Compound & Space group & System & Theory & Remark & Theoretical minimum direct energy gap [eV] & experiment \\
\hline
(100)-oriented YCuS$_2$ surface & Pnma & t$_{film}$ = 19.9 Å & SOGGA & - & 1.742 & - \\
(110)-oriented CuAsO$_4$ surface & I4$_1$md & t$_{film}$ = 9.0 Å & PBEsol & doubtful: the gap is so narrow that the bands may be crossed or inverted & 0.419 & - \\
CsYHgSe$_3$ & Cmcm & - & HSE06 & - & 2.372 & optical gap = 2.54 eV (orthorhombic, single crystal, (001) face) \\
(10$\bar{1}$0)-oriented K$_2$NaBi surface & P6$_3$/mmc & t$_{film}$ = 4.9 Å & PBEsol & doubtful: the gap is so narrow that the bands may be crossed or inverted & 0.261 & - \\
(110)-oriented Al$_2$SiTe surface & I$\bar{4}$2d & t$_{film}$ = 18.9 Å & HISS & - & 1.613 & - \\
Br6 Ge1 Sc1 Tl1 (11-20) surface & No. 149 & 3.5-Å-thick slab & HISS+SOC & - & 3.830 & - \\
LiAlP2S6 & C2/c & - & HSEsol & - & 3.859 & - \\
(010)-oriented Cs$_2$SnHg$_2$Te$_4$ surface & C2/m & t$_{film}$ = 9.4 Å & r²SCAN & - & 0.966 & - \\
(11$\bar{2}$0)-oriented YGaN$_2$ surface & P3m1 & t$_{film}$ = 5.3 Å & rSCAN & - & 1.455 & - \\
GeSiN2O & Cc & (010) surface, 11.3 Å film & r²SCAN & - & 2.980 & - \\
(11$\bar{2}$0)-oriented CdIn$_4$Sb$_4$S surface & R3m & t$_{film}$ = 9.1 Å & HSEsol & - & 1.425 & - \\
(001)-oriented MgSe$_2$ surface & C2/m & t$_{film}$ = 9.7 Å & HISS+SOC & - & 2.440 & - \\